Simulation summary

When a Hf_Zr-Ge_Zr pair in monoclinic ZrO2 in P2_1/c, monoclinic (q = 0) is calculated with r2SCAN, the Bader charge of O (mean over 2 atoms 3.0 Å from the defect's centre) is -1.35 e, the Bader charge of O (mean over 2 atoms 3.3 Å from the defect's centre) is -1.34 e, the Bader charge of Zr (one atom 3.3 Å from the defect's centre) is 2.67 e, the Bader charge of Zr (one atom 3.6 Å from the defect's centre) is 2.67 e, the Bader charge of O (one atom 3.7 Å from the defect's centre) is -1.36 e and the Bader charge of O (one atom 4.3 Å from the defect's centre) is -1.30 e.
When an O atom (in C7H9MgO3; bonded to C and O; one of 2 alike) of the adsorbed product of the step O-Mg(EtCp)* + O3 → O-Mg(EtCpO3)* (earlier: Mg(EtCp)2 binds at O-H and loses EtCp as EtCpH) on α-cristobalite SiO2(101) slab with single (Q3) silanols at a coverage of 4.9 nm⁻² (areal coverage of 0.61 per square nanometer) is calculated with r²SCAN on r²SCAN+rVV10 geometries (remark: the product may have lower forms; less sure, as electrons probably drifted into a level that the hole pulls down), the Bader charge of O (with the core hole, counting its charge) is -0.31 e and the adsorbate's gain of Bader electrons with the core hole (which overstates the charge transfer) is 0.07.
When a Si_Al-Ga_Al pair in α-Al2O3 (q = -1) is calculated with r2SCAN, the Bader charge of O (mean over 3 atoms 1.6 Å from the defect's centre) is -1.65 e, the Bader charge of O (mean over 3 atoms 2.7 Å from the defect's centre) is -1.64 e, the Bader charge of O (mean over 3 atoms 3.0 Å from the defect's centre) is -1.67 e, the Bader charge of Al (mean over 3 atoms 3.0 Å from the defect's centre) is 2.52 e, the Bader charge of Al (mean over 2 atoms 3.8 Å from the defect's centre) is 2.52 e and the Bader charge of O (mean over 2 atoms 4.3 Å from the defect's centre) is -1.69 e.
We ran r2SCAN on a V_O-Y_Hf pair in m-HfO2 (charge -1, on the O site with 3 Hf at 2.04 to 2.14 Å, atom: O with 2 Hf at 1.99 to 2.09 Å and 1 Y at 2.16 Å, 2.2 Å from the defect) (remark: the vacancy's electrons may be shared out unevenly) and found that its Bader charge of O (ground state) is -1.32 e and its change in the Bader charge of O (from the perfect crystal) is -0.03 e.
When the point defect Hf_Y in cubic Y2O3 in Ia-3, cubic (-1 charge state, on the yttrium site with 6 oxygen neighbors between 2.25 and 2.33 Å) is calculated with r2SCAN, the Bader charge of O (one atom 5.4 Å from the defect's centre) is -1.47 e.
When a vanadium-for-La substitution in hexagonal La2O3 (charge +2, atom: O with 1 V at 1.72 Å and 3 La at 2.68 to 2.95 Å, 1.7 Å from the defect) is calculated with r2SCAN, the Bader charge of O (ground state) is -1.13 e and the change in the Bader charge of O (from the perfect crystal) is 0.23 e.